PbO2 (Pnma) by r2SCAN -> elastic constant (C44) 33.5 GPa, elastic constant (C55) 18.6 GPa, elastic constant (C66) 77.5 GPa
cubic GaCr₄Se₈ (F-43m) by r2SCAN -> theoretical whole band gap of the insulating spin 0.42 eV
orthorhombic BaLa₂Cr₂TiO₉ (Cmmm) by r2SCAN+U -> largest spin moment within a sphere 2.34 μB
monoclinic C₁₃H₁₀N₂O (P2₁) by r2SCAN+rVV10 -> mean Bader charge (C) 0.18 e, mean Bader charge (H) 0.15 e, mean Bader charge (O) -1.23 e, mean Bader charge (N) -1.32 e
Hf3GaC (Cmcm) by r2SCAN -> reflectance (450 nm) 40 %, reflectance (550 nm) 46 %, reflectance (633 nm) 45 %, reflectance (650 nm) 45 %
C7H4O3S (P21/c) by r2SCAN+rVV10 -> mean Bader charge (C) 0.34 e, mean Bader charge (H) 0.24 e, mean Bader charge (O) -1.20 e, mean Bader charge (S) 0.30 e
Y5Sb2P (Pnma) by r2SCAN+rVV10 -> nearest neighbours (Y–P) 2.70 Å, nearest neighbours (Y–Sb) 3.10 Å
monoclinic Sr₃Ca₅Mn₇FeO₂₄ (Cm) by r2SCAN+U -> volume 10.7 Å³ per atom
orthorhombic Cu(O₂)F (Pmn2₁) by r2SCAN -> mean Bader basin volume (Cu) 8.6 Å³, mean Bader basin volume (O) 10.3 Å³, mean Bader basin volume (F) 11.9 Å³
monoclinic Rb₃Pb₂PaS₆ (C2/m) by r2SCAN+rVV10 -> hole mass (along a) 0.64 m_e, hole mass (along b) 0.71 m_e, hole mass (normal to the ab plane) 36 m_e
hexagonal Hf₅NiSb₃ (P6₃/mcm), Sb-121 Mossbauer data by r2SCAN -> isomer shift against InSb (Sb) 2.09 mm/s, quadrupole coupling (Sb) 1.78 mm/s, field gradient Vzz (Sb) -4.07 ×10²¹ V/m², field gradient's asymmetry (Sb) 0.83
CsRbNaBi (P63mc) by r2SCAN+rVV10 -> field gradient Vzz (Cs) -3.08 ×10²¹ V/m², field gradient's asymmetry (Cs) 0.00, quadrupole coupling size (Cs) 0.256 MHz, highest NQR line (Cs) 0.055 MHz, field gradient Vzz (Rb) -0.62 ×10²¹ V/m², field gradient's asymmetry (Rb) 0.00